First-principles data

| Crystal | Space group | System | Method | Remark | Result | experiment |
|---|---|---|---|---|---|---|
| GeSi5 | I-4m2 | (100) surface, 3.9 Å film, hydrogen-capped | PBE | - | IP 4.99 eV | - |
| Hf3C2N | C2/m | (100) surface, 6.8 Å film | PBE | doubtful: it includes the strain energy of another functional's geometry | specific surface energy 1.59 J m⁻² | - |
| Ag2PdSn | Pmmn | (100) surface, 4.6 Å film | LDA | - | average nearest-neighbor distance 2.681 Å; z_max − z_min of the slab's atomic positions 2.512 Å; shortest interatomic distance d_min 2.635 Å | - |
| Mn2SeSO8 | Amm2 | - | LDA+U | - | magnetic moment per atom 0.83 μB per atom | - |
| W3Se5S | - | two-dimensional structure | PBEsol | doubtful | E_vac − E_CBM 3.46 eV | - |
| ordered In0.5Al0.5N | R3m | Se incorporated on the N sublattice (SeN) (next to 1 Al and 3 In), sublattice concentration 1/14 | PBEsol | - | substitution energy 2.79 eV | - |
| ordered MgSn0.75Si0.25N2 | R3m | - | PBE | - | highest Γ-point phonon frequency of the simulation cell 843.6 cm^-1; E_mix (ref. MgSnN2 and MgSiN2, both R3m) 14.22 meV/atom | - |
| ordered Ga0.75Al0.25As | Cm | - | PBE0@PBE | - | calculated direct gap Eg,dir 2.178 eV | Ga0.75Al0.25As (alloy, F-43m): band gap = 1.81 eV (film, 300 K, direct, reflectivity) |